Computed values

We ran HSE12s on Mg2Sn2PAs3 (Cc) (remark: doubtful: it includes the strain energy of another functional's geometry) and found that its relative energy E_rel (reference: C2 ordering) is 42.25 meV/atom. When CuAgCdSiSe2Te2 (Aem2) is calculated with DFT (PBEsol), the relative energy E_rel (reference: C2 ordering) is 5.697 meV/atom. We ran DFT-LDA on MgLi2SiS2Se2 (Fmm2) (remark: doubtful: it includes the strain energy of another functional's geometry) and found that its relative energy E_rel (reference: C2 ordering) is 5.121 meV/atom.